Calculated properties

(010)-oriented HgZn4SeTe4 surface in Cm, No. 8, 8.6 Å film by r2SCAN+rVV10 => valence band maximum below the vacuum level 5.49 eV
Na4BaAs2 in R-3m, neutral As vacancy, 28-atom cell by DD-PBE0 => calculated largest spacing between adjacent energy levels near the Fermi level 0.522 eV, calculated E_LUMO − E_HOMO 0.000 eV, total spin magnetic moment of the cell 1 μB, largest on-site spin moment 0.033 μB
CrPt5, (010)-oriented slab, about 12 Å thick, with Ni for the outermost Pt by LDA => work function 4.55 eV
Co2Ge3 in C2/c, No. 15 by MACE-MPA-0 (machine-learned potential) => bulk elastic modulus 110 GPa
(110)-oriented Ti2WRh surface in P4/mmm, No. 123, 4.4 Å film by HSE03 => work function 4.13 eV
Fe2CoPt in I-4m2, No. 119 by SevenNet-l3i5 (machine-learned potential) => elastic stiffness constant C11 236.2 GPa, elastic stiffness constant C12 260.2 GPa, elastic stiffness constant C13 217.8 GPa, elastic stiffness constant C33 270.4 GPa, elastic stiffness constant C44 72.37 GPa
Rh6Ni5 in P-1, No. 2 by HSE06 => near-Fermi-level density of states (DOS, window half-width ≈ 0.4 eV) 0.519 states/eV per atom, spin polarisation of the electronic states near the Fermi level -14.36 %, largest on-site spin moment 1.191 μB
Rh2PtCuAl8 in C222, No. 21, Al_{Cu}^{×}, 48-atom cell, from the pure elements by HSE06 (remark: doubtful: it includes the strain energy of another functional's geometry) => E_f 0.69 eV
Mg4IrRh3 in R-3m, No. 166, Cd_{Mg} (next to 3 Ir and 5 Rh), 1 in 16 by r²SCAN => energy of substitution 0.93 eV
ZnCd3Sn4As6Sb2 in P1, No. 1 by PBEsol+D3 (remark: doubtful: it includes the strain energy of another functional's geometry) => ΔE_mix vs. C2 Cd2Sn2As3Sb and C2 Zn2Sn2As3Sb 3.910 meV per atom
(100)-oriented disilicon carbide surface in I-4m2, No. 119, 6.5 Å film by GGA-PBEsol (remark: doubtful: the k-mesh, or the interpolation on it, may be too coarse) => work function 4.53 eV
NiIn2Te4 in I-4, No. 82, Fe_{Ni}, 1 in 5 by GGA-PBEsol => near-Fermi-level density of states (DOS, window half-width ≈ 0.4 eV) 0.653 states/eV per atom, spin polarisation of the electronic states near the Fermi level -1.96 %, total spin magnetic moment of the cell 2.49 μB, largest on-site spin moment 3.000 μB
TaVGe in Imma, No. 74 by r²SCAN => bulk elastic modulus 203 GPa
CoPdO3 in R-3, neutral O vacancy, 40-atom cell by GGA-PBEsol => near-Fermi-level density of states (DOS, window half-width ≈ 0.4 eV) 0.661 states/eV per atom
Sr2Pd6CuAg3 in P-6m2, No. 187 by GGA-PBEsol => calculated band gap 0.00 eV
(11-20)-oriented La2CoCuO6 surface in R-3, No. 148, 10.9 Å film by BEEF-vdW => magnetic moment per atom 0.18 μ_B/atom
(100)-oriented Zn2SnGeAs4 surface in I-4, No. 82, 8.6 Å film by HSEsol => calculated Eg^dir 0.931 eV
(100)-oriented ordered In0.5Al0.5S surface in I4/mcm, No. 140, 3.9 Å film by HSE06 => calculated Eg^dir 1.016 eV
Ga5AlSb6 in Pmm2, No. 25, Si_{Al}, 1 in 4 by GGA-PBEsol => calculated E_LUMO − E_HOMO 0.000 eV
(11-20)-oriented HfTiInN surface in P-3m1, No. 164, 7.9 Å film by BEEF-vdW (remark: doubtful) => near-Fermi-level density of states (DOS, window half-width ≈ 0.2 eV) 0.625 states/eV per atom
ordered Cd0.75Hg0.25Te in P3m1, No. 156, v_{Cd}^{×} (site 3 of 3), 32-atom cell by r²SCAN (remark: doubtful: the moment doesn't fit the electron count, so bands are partly filled on this k-mesh) => total spin magnetic moment of the cell 0.563 μB, largest on-site spin moment 0.095 μB
Ga4NPAs2 in Amm2, neutral As-on-Ga antisite (next to 2 As and 2 P), 32-atom cell, from the pure elements by r²SCAN => E_f 1.60 eV
Sc4AsSe3 in I4/mmm, No. 139 by PET-OMat-S (machine-learned potential) => elastic stiffness constant C44 26.55 GPa, polycrystalline Poisson's ratio ν (Hill average) 0.281, longitudinal acoustic velocity (polycrystalline average) 5.223 km s⁻¹, transverse wave speed cT in a polycrystalline solid 2.885 km s⁻¹, elastic Debye temperature θD 348.9 K
(001)-oriented tetragonal caesium superoxide surface in I4/mmm, No. 139, 17.9 Å film by rev-vdW-DF2 (remark: doubtful: it includes the strain energy of another functional's geometry) => surface energy per unit area 0.19 J m⁻²